First-principles data

* a-InGaZnO₄ model prepared by cooling at 3 K/ps, Zn atom (bonded to 4 O; 2.87 Å from the defect) at an O vacancy holding two H (charge 0; as two H on metals; the missing O was bonded to 2 In, 1 Ga and 1 Zn; nearest metals Ga at 1.7 Å, Zn at 2.0 Å, In at 2.2 Å, In at 2.6 Å and Zn at 3.3 Å): HSE06 on r²SCAN geometries (remark: such values missed their lab check; a learned potential made the glass) ⁶⁷Zn C_Q 17.7 MHz